Computed values

DFT (r2SCAN) gives TaW (Cmmm, No. 65) a longest W–neighbour distance in the first coordination sphere of 2.816 Å.

DFT (LDA) gives WGeSi (Cmcm) a longest W–neighbour distance in the first coordination sphere of 2.708 Å.